{"formula": "As4CdSn2Zn", "sg": "#82", "case": "P = 1.5 GPa", "xc": "TASK", "computed smallest direct gap [eV]": 0.687}
{"formula": "Pt4S2Se5Te", "sg": "#156", "xc": "rVV10", "elastic constant C33 [GPa]": 39.83, "elastic constant C44 [GPa]": 24.61, "νH": 0.264}
{"formula": "HgK2Se4Sn", "sg": "#121", "case": "(001) in-plane biaxial strain of -3%", "xc": "HSE06", "relative change in the (001) interplanar spacing [%]": 0.726}
{"formula": "Ba2GeO4 (barium orthogermanate)", "sg": "#70", "xc": "HSE06", "computed smallest direct gap [eV]": 5.336, "directional harmonic mean hole mass ⟨1/mh*⟩⁻¹ [m_0]": 2.065, "shear modulus (VRH average) [GPa]": 20.32, "isotropic Young's modulus in the Voigt–Reuss–Hill (VRH) scheme [GPa]": 55.71, "νH": 0.371, "polycrystalline P-wave velocity [km/s]": 4.330}